Sn on O's site in free-standing monolayer SnO / HSE06 (remark: the same atoms are lower as another defect; depends on the cell's size; not checked against measurements) / formation energy when neutral (from α-Sn and O2 gas) 5.45 eV / formation energy when neutral (Sn-rich) 3.10 eV / formation energy when neutral (O-rich) 7.80 eV
Ti(0001) + 0.8 F nm⁻² (terrace), etch step *Ti + *F → TiF(g) (the Ti is an adatom, and takes F from the terrace), 1.19 nm² slab cell / r²SCAN+rVV10 (remark: r2SCAN+rVV10's magnetism here may be an artefact) / Ti-F distance at the transition state (a bond that the reaction forms) 2.32 Å / Ti-F distance at the transition state (a bond that the reaction breaks, shortest of 3) 2.10 Å / Ti-F distance at the transition state (a bond that the reaction breaks, longest of 3) 2.62 Å / lower bound on the transition state's imaginary frequency 114 cm-1
gaseous Te2, name: ditellurium / ωB97M-V without VV10//ωB97X-D3(BJ) (remark: not checked against measurements) / mean static electronic polarizability 12.9 Å³
hydroxyl-covered monoclinic HfO2(-111) with OH densities of 2.3 nm⁻² (terminal) and 2.3 nm⁻² (bridging), surface O atom (bonded to 3 Hf, and to Hf of the adsorbate; 1.2 Å below the adsorbate-free surface's top heavy atom) beside reacted HfCl4 (split into Cl3Hf (on Hf and O) and Cl (on Hf)), surface concentration Γ = 0.76 nm⁻² / r²SCAN+rVV10 (remark: other products may be lower) / shortest bond length O-Hf 2.16 Å / longest bond length O-Hf 2.43 Å / bond length O-Hf (to the adsorbate) 2.21 Å
amorphous phase of In-Ga-Zn-O with 3:1:2 cation stoichiometry, Ga atom (bonded to 4 O at 1.82 to 1.88 Å) (the higher in coupling of 2 such), pristine structure from quench run 2 / r²SCAN with semicore states (remark: such values missed their lab check; a learned potential made the glass) / quadrupole coupling C_Q of ⁷¹Ga 13.9 MHz
hexagonal cadmium(II) selenide, Ni_i center / HSE06 (remark: a lower state may be missing; spin-orbit coupling matters here, and is left out; less sure for a partly filled d or f shell; a charge may not be stable; this method missed its lab check) / transition level above valence band (+2/+1) 0.16 eV / transition level below conduction band (+2/+1) 1.42 eV
amorphous Al2O3 on amorphous InGaZn4O7, added Sn atom (bonded to 5 O at 1.97 to 2.12 Å; 2.3 Å into the amorphous InGaZn4O7 from the interface) at Sn on Zn's site with added H (charge +3; 3.3 Å into the amorphous InGaZn4O7 from the interface) in a stack / r²SCAN ΔSCF on HSE06 geometries (remark: atoms' shifts narrowly missed their lab check; one small model of the interface) / core-level Sn 3d5/2 binding energy (from the valence band maximum of amorphous InGaZn4O7, calibrated to one measured line) 486.17 eV
bare (110) face of RuAl, C atom (bonded to 2 H, C and Ga) of intact adsorbed GaEt3, surface concentration Γ = 1.00 nm⁻² / PBEsol ΔSCF on r²SCAN+rVV10 geometries (remark: not checked against measurements; partly dissociated, with a bond stretched by over 18%; at best metastable, as a reacted form is lower) / core-level C 1s binding-energy shift (relative to C bonded to 2 H, C and Ga in gaseous GaEt3, after adding the adsorbate-free surface's work function) -0.99 eV
isolated neutral V–Ge diatomic system, lowest-lying state found, central collision (b = 0), energy in the centre-of-mass frame / scalar-relativistic PBE0 (remark: not checked against measurements) / distance of closest approach (at 1000 eV) 0.532 Å / distance of closest approach (at 3000 eV) 0.3738 Å
rutile TiO2, (100) film at -0.5% biaxial strain, space group Pnnm, the ideal rutile cell's axes / PBEsol (remark: not checked against measurements; its symmetry isn't settled) / lattice constant a 4.620 Å / lattice constant b 4.570 Å / lattice constant c 2.924 Å / volume per formula unit 30.87 Å³
the first transition state in the aqueous oxidation of the In-P bond of In(OH)2(H2O)-PH2 (a cluster model of InP) by Cl2, 3 further explicit waters, etchant at 1 mol/L, multistep oxidation; at this point: P-Cl forms and Cl-Cl breaks / ωB97M-V/SMD//B3LYP-D4 / In-P Wiberg bond order (bond to the leaving group) 0.92 / intrinsic atomic orbital charge on the central In 1.34 e / intrinsic atomic orbital charge on the leaving P -0.26 e
a-InGaZnO4 (low density, 5.53 g/cc), O atom (neighbours Ga at 1.84 Å (which has 4 O), Zn at 2.04 Å (5 O), In at 2.15 Å (5 O), In at 2.50 Å (5 O); 2.38 Å from the defect) at an O vacancy holding one H (charge +1; as H on metal; the missing O was bonded to 3 Ga and 1 Zn; nearest metals Ga at 2.1 Å, Zn at 2.2 Å, Ga at 2.4 Å, Ga at 2.5 Å and Ga at 3.1 Å) / HSE06 ΔSCF on r²SCAN geometries (remark: not checked against measurements; a learned potential made the glass; the structure isn't a minimum in HSE06; without the cell's charged background, about 0.2 eV higher per unit of positive charge) / core-level O 1s binding-energy shift (relative to its element's mean in the defect-free film) 0.37 eV
H-covered GaN(0001)-2×2 with N adatoms, reaction GeH4(g) + H* → GeH3* + H2(g) (exchange with a surface group; the molecule's H atom bonds to the surface group's H atom, and the rest of the molecule stays on the surface) at a surface N adatom, 1.05 nm² cell / r²SCAN+rVV10 (remark: not checked against measurements) / activation barrier (from the adsorbed state) 1.77 eV / transition-state energy (relative to the separated reactants) 1.48 eV / reverse barrier (from an intermediate) 2.57 eV / overall barrier (largest rise from any state to a later one, desorption included) 1.77 eV
adsorbate-free Mo(110), C atom (in CH3; bonded to 3 H, and to 3 Mo of the surface) of the adsorbed product of the step GaMe3 → GaMe2* + Me*, surface concentration Γ = 0.89 nm⁻² / RPBE ΔSCF on r²SCAN+rVV10 geometries (remark: its lab check passed, but had no case like this; the product may have lower forms) / core-level C 1s binding energy (from the Fermi level, calibrated to one measured line) 284.26 eV
one Sn atom replacing one Si atom 4.5 Å under the Si-terminated (111) face of CoSi2 / RPBE on rescaled rev-vdW-DF2 geometries (remark: the same calculation in rev-vdW-DF2 missed its lab check on pure metals; the thin clean slab is slightly more stable with its upper planes slid) / substitution energy (Sn taken from solid α-Sn, Si returned to solid Si) 1.80 eV / segregation energy (from the like site 6.1 Å deep, negative if this site is favored) 0.01 eV
gaseous BH2, name: boron dihydride / CCSD(T)//ωB97X-D3(BJ) (remark: not checked against measurements) / vertical ionization energy 9.00 eV / vertical electron affinity 0.23 eV
amorphous In-Ga-O with In:Ga = 1:2, O atom (bonded to 1 In and 2 Ga; 3.24 Å from the defect) at interstitial H (charge +1; as a hydroxyl; nearest metals Ga at 2.5 Å, Ga at 2.5 Å, Ga at 2.7 Å, Ga at 3.3 Å and Ga at 3.5 Å) / HSE06 on r²SCAN geometries (remark: such values missed their lab check; a learned potential made the glass) / quadrupole coupling C_Q of ¹⁷O 5.41 MHz
bare α-Al2O3(0001), C atom (in C4H12NSi; bonded to 3 H and Si; one of 2 alike) of reacted SiMe2(NMe2)2 (split into C4H12NSi (on Al and O) and C2H6N (on Al)), coverage 0.73 per nm² / r²SCAN on r²SCAN+rVV10 geometries (remark: other products may be lower) / Bader charge of C (ground state) -0.73 e / Bader charge of C (with the core hole, counting its charge) -1.42 e / adsorbate's gain of Bader electrons with the core hole (which overstates the charge transfer) 0.11 / range of the initial-state C 1s shifts over the like atoms (highest less lowest) 0.20 eV
SiMe3(NMe2) adsorbed on bare rutile SnO2(110), molecularly adsorbed at 0.78 per nm² / r²SCAN+rVV10 (remark: at best metastable, as a reacted form is lower in r2SCAN+rVV10) / shortest bond from adsorbate N to surface Sn 2.47 Å / largest change in Si-N bond length on adsorption 0.122 Å / largest change in C-N bond length on adsorption 0.046 Å / largest change in Si-C bond length on adsorption -0.019 Å
Sc2Ni in Fd-3m, r2SCAN structure / r2SCAN / product ρλ of resistivity and mean free path (constant mean free path) 37.2 ×10⁻¹⁶ Ω m²
amorphous In-Ga-Zn oxide (In:Ga:Zn = 2:1:2), O atom (bonded to 2 Ga and 2 Zn; 3.40 Å from the defect) at interstitial H (charge -1; as H on metal; nearest metals Zn at 1.8 Å, In at 1.8 Å, Zn at 3.0 Å, Ga at 3.0 Å and In at 3.0 Å) / r2SCAN (remark: not checked against measurements; a learned potential made the glass; usually not the lowest form at this charge; includes a lasting rearrangement of the glass; without the cell's charged background, about 0.2 eV higher per unit of positive charge; with the core hole its sign may differ) / initial-state O 1s binding-energy shift (relative to its element's mean in the defect-free film) 0.73 eV / initial-state O 1s binding-energy shift (relative to the same atom without the defect) 0.15 eV
gas-phase reaction Ti(NEtMe)4 → Ti(NEtMe)3 + NEtMe / ωB97M(2)//PBE0-D3(BJ) (remark: not checked against measurements) / bond dissociation enthalpy at 298 K 341.8 kJ/mol
gas-phase reaction SiCl3(CH2CH2CH3) + Si(OH)(OSiH3)3 → Si(OSiH3)3(OSiCl2(CH2CH2CH3)) + HCl, second reactant: a molecular model of a lone silanol; surface modeled: silica / PW6B95-D3(BJ)//ωB97X-D3(BJ) (remark: not checked against measurements) / reaction enthalpy at 298 K -49.7 kJ/mol
breakdown of CHCHCCHCHC already adsorbed on tungsten (110) into CCHCHC* and C2H2* / harmonic transition-state theory on rev-vdW-DF2 (remark: this method missed its lab check on barriers) / log10 of the forward rate constant in s⁻¹ (200 °C) 9.5 / log10 of the forward rate constant in s⁻¹ (300 °C) 10.2 / log10 of the forward rate constant in s⁻¹ (400 °C) 10.6 / log10 of the backward rate constant in s⁻¹ (300 °C, per site at unit coverages) -0.4
the gas-phase dissociative ionization e⁻ + Rh(CO)(CNMe) → Rh(CO)⁺ + CNMe + 2 e⁻, CNMe: methyl isocyanide / CCSD(T)//ωB97X-D3(BJ) (remark: not checked against measurements) / thermochemical threshold energy at 0 K 9.71 eV
a free-standing (100) film of 6 cation layers cut from antipolar orthorhombic (Pbca) Hf0.5Zr0.5O2, indexed on a 10.0 × 5.2 × 5.1 Å cell, Hf and Zr in alternate planes, in-plane lattice relaxed, with areas as cut, bare / one-shot HSE06 on r²SCAN+rVV10 orbitals and geometries (remark: not checked against measurements) / surface energy (mean of both faces) 1.83 J/m² / energy relative to the bulk monoclinic (P21/c) phase 559.1 meV per cation / energy of the crystal that it was cut from relative to the bulk monoclinic (P21/c) phase 54.8 meV per cation
rutile TiO2, strained (001) film, lattice-matched in plane to RuO2, P42/mnm structure / r²SCAN+rVV10 (remark: not checked against measurements) / mean bond length of Ti 1.938 Å / shortest bond of Ti 1.920 Å / effective coordination number of Ti 6 / largest displacement of Ti from its ideal site 0.00 Å / largest displacement of O from its ideal site 0.01 Å
gas-phase dissociation SbMe2(SMe) → SbMe(SMe) + CH3 / PBE0-D3(BJ)//ωB97X-D3(BJ) (remark: not checked against measurements) / bond dissociation energy at 0 K 2.35 eV
gas-phase reaction SiI2 → SiI + I / a collision-limit estimate on r²SCAN-D4//PBE0-D3(BJ) with Lindemann falloff (remark: not checked against measurements) / log10 of an upper bound on the rate constant in s⁻¹ (300 °C, in 100 Pa of N2) -14.7
titanium aluminum carbide (Ti2AlC) in P6_3/mmc, H_i diffusion, quantum tunneling not included, direction of highest diffusivity, lying in the (001) plane, H2 pressure of 1 bar, extrapolated from the dilute limit neglecting compound formation / r²SCAN+rVV10 + harmonic transition-state theory on rescaled r²SCAN geometries and vibrations (remark: not checked against measurements; beyond the dilute limit, so only a formal value) / log10 of the permeability in atoms/(m s) (100 °C) 18.1 / log10 of the permeability in atoms/(m s) (400 °C) 18.5
the gas-phase reaction VO(OtBu)3 → VO(OH)(OtBu)2 + Me2C=CH2 / ωB97M(2)//PBE0-D3(BJ) (remark: not checked against measurements) / activation enthalpy at 298 K (one step) 223.0 kJ/mol
cubic strontium titanium trioxide, Si_i center / r2SCAN / distance from the Si atom to its nearest neighbour, O (charge +4) 1.60 Å